DFT results

r2SCAN+rVV10 shifted to the HSE06 gap run on CuPSe3 (C2/m) finished: refractive index at a wavelength of 589 nm = 1.94